We ran ωB97X-D3(BJ) on gaseous VCl3(NEt2)⁺ (singlet, cation of: trichloro(diethylamido)vanadium) (remark: the ion is at best metastable) and found that its Hirshfeld charge on V is 0.45 e, its lowest net atomic charge on Cl from Hirshfeld population analysis is 0.02 e, its most positive Hirshfeld charge on a single Cl atom is 0.07 e and its q_Hirshfeld(NEt2) is 0.45 e.